DFT results

Q: What does HSE06-D3(BJ)//r2SCAN+rVV10 give for the etch step (*O)(*Si)(*SiH)SiF + HF(g) → (*Si)(*SiH)SiF2···*OH (HF adding across the Si-O back bond; O inserted in one of its back bonds) on Si(100)-(2×1), with one H on each dimer atom (1.18 nm² cell) (remark: its k-points omit Γ, so the gap may be too wide)?
A: The calculated HOMO–LUMO gap of the thin slab before the step, including surface states is 2.28 eV, the highest occupied orbital energy of the initial slab on the absolute vacuum scale is -5.82 eV, the vacuum-aligned LUMO level of the starting slab is -3.54 eV, the calculated gap between the highest occupied and lowest unoccupied levels of the thin slab at the TS, including surface states is 2.26 eV and the calculated band gap of the thin slab with adsorbed products, including surface states is 2.21 eV.

Q: What does r2SCAN+rVV10 give for the etch step (*O)3SiF + H2O(g) + H2O(g) → (*O)2SiF(OH) + *OH + H2O(g) (H2O breaking the Si-O back bond, with a second H2O as the proton's relay) on SiO2 (amorphous, OH surface density 4.1/nm²) (at the Si that starts bonded to F at 1.58, O at 1.60, O at 1.61 and O at 1.63 Å, whose 1.61 Å bond breaks, 1.45 nm² cell) (remark: one patch of a glass that a learned potential made; one site of one small amorphous model; the reference surface relaxed to a lower form; the surface is metastable, as it has a lower form)?
A: The calculated HOMO–LUMO gap of the thin slab before the step, including surface states is 6.19 eV.